First-principles data

Randomly distributed P_Al substitutional defects in Al [No. 225] (concentration of 2.9 per 100 host sites) was studied in DFT (PBEsol), where its Fermi-level DOS per atom equals 0.40 states/(eV atom).
Randomly distributed Ru_Si substitutional defects in RuSi [No. 221] (c = 2.8/100 per lattice site, or 6% relative to Si sites only) was studied in DFT (PBEsol), where its Fermi-level DOS per atom equals 0.25 states/(eV atom).